Computed values

Q: What does TASK give for a V_O–N complex near the a-Al2O3/bixbyite In2O3(001) interface (located in bixbyite-type In2O3 at a distance of 7.3 Å from interface 1) (remark: one site in one model; includes a wider rearrangement of the stack; the same calculation in HSE06 missed its lab check)?
A: The transition level above valence band of bixbyite In2O3 (+3/+2) is 0.40 eV.